Simulation summary

Compound & Space group & Case & Theory & Remark & Result \\
\hline
HgCuAgGeS$_4$ & I-4 & (103) slab, outermost layer Ag, subsurface S, from the bulk band edges & HSE06 & - & electron affinity χ 5.01 eV \\
ZnGa2S4 & P-42m & Zn vacancy & r²SCAN with HSE06 band edges & further charges may be stable & (2+/0) CTL above the VBM 0.79 eV; (2+/0) CTL below the CBM 2.38 eV; (−/2−) CTL above the VBM 1.68 eV; (−/2−) CTL below the CBM 1.50 eV \\
BaSbO$_2$Cl & Cmcm & antisite O on the Cl sublattice ($\mathrm{O_{Cl}}$), under the most favorable growth conditions for the defect & r²SCAN with HSE06 band edges & further charges may be stable & defect formation enthalpy with the Fermi energy at midgap 1.08 eV \\
CaGeO3 perovskite & Pnma & Ca vacancy & r²SCAN with HSE06 band edges & - & spectral width of the emission at T = 300 K (e⁻ capture, initial q = -1) 0.66 eV \\